## solid Zr(C15H28N3)2(NMe2)2 (C15H28N3 has SMILES CN(C)C(=NC1CCCCC1)[N-]C1CCCCC1), P21/c molecular crystal with 4 formula units in the primitive unit cell
rev-vdW-DF2 results
average Zr-N bond distance: 2.241 angstrom
shortest intermolecular H···H distance: 2.13 angstrom
shortest non-bonded C...H distance between molecules: 2.71 angstrom
shortest intermolecular C···C distance: 3.58 angstrom